First-principles data

* monoclinic Nb2Sn3S6Se4 (space group Cm, no. 8), freestanding sheet, 2 layers thick: rVV10 (remark: doubtful) electron affinity 5.6 eV
* monoclinic CsAuTe2Se (space group C2/c, no. 15), (010) facet, d_slab = 13.2 Å: r²SCAN electron affinity 3.0 eV
* tetragonal AgTlI2 (space group I4/mcm, no. 140), (100) facet, d_slab = 8.2 Å: sX-LDA electron affinity 4.4 eV
* orthorhombic SrAg2GeS4 (space group I222, no. 23), (001) facet, d_slab = 3.8 Å: HISS+SOC electron affinity 3.2 eV
* orthorhombic YMoN3 (space group Pmc21, no. 26), (110) facet, d_slab = 12.1 Å: HSE12s electron affinity 4.4 eV
* orthorhombic GeSb2Te4 (GST124) (space group Pbam, no. 55), freestanding sheet, 2 layers thick: r²SCAN electron affinity 3.9 eV
* SrMgIrO6 (space group P312), (11-20) surface, 10.4 Å film: GGA-PBEsol electron affinity 5.0 eV
* Sr2CdO3 (space group P-3m1), (11-20) surface, 10.6 Å film: r²SCAN electron affinity 1.8 eV
* MgSn3O4 (space group C2/m), sheet, 1 layer: HSEsol electron affinity 2.5 eV
* SiS2, (010) film, about 12 Å thick, with Te for the outermost S: DFT-LDA electron affinity 3.8 eV
* orthorhombic Li2O (lithia) (space group Pnma, no. 62), (001) facet, d_slab = 14.6 Å: rev-vdW-DF2 electron affinity 1.5 eV
* Sn2Te5 (space group C2/m), (100) surface, 5.8 Å film: HSE electron affinity 3.4 eV
* Tl6SePo2 (space group C2/m), (001) surface, 8.2 Å film: HSE12s (remark: doubtful: this k-mesh is coarse for a metal) electron affinity 4.0 eV
* CaYAgS3 (space group P21/m), (001) surface, 8.8 Å film: GGA-PBEsol electron affinity 3.9 eV
* ZrBrCl (space group P21/m), sheet, 2 layers: rVV10 electron affinity 4.2 eV
* rhombohedral ordered Cd0.2Hg0.4Zn0.4Te (space group R3m, no. 160), (010) facet, d_slab = 6.7 Å: r²SCAN electron affinity 3.8 eV